When SiIn in No. 38 is calculated with DFT-LDA (remark: doubtful: it includes the strain energy of another functional's geometry), the energy of formation is 0.28 eV/atom.
We ran r²SCAN on NbMoPd in No. 129 (-1% biaxial strain in the (001) plane) and found that its strain normal to the (001) plane is 1.125 %.
We ran r²SCAN+D3(BJ)-ATM+SOC on NaLuPoTe in No. 160 (1 + 1 superlattice) and found that its volume is 31.1 Å³/atom.
When CsRbThSnS4 in No. 10 is calculated with GGA-PBEsol, the static permittivity is 26.9.
We ran PET-OMat-S (machine-learned potential) on InGa6P5As2 in R3m (-0.75% uniaxial strain along [11-20]) and found that its lowest optical phonon at the zone centre (negative if imaginary) is 32.87 cm⁻¹.
When Ti2NbRh3 in No. 123 is calculated with HSE, the theoretical band gap is 0.00 eV.
We ran PET-OMat-S (machine-learned potential) on tribarium diantimonide (Ba3Sb2) in No. 164 and found that its bulk modulus is 24 GPa.
We ran evGW@r²SCAN on dicalcium nitride hydride (Ca2NH) in No. 166 and found that its theoretical band gap is 3.73 eV.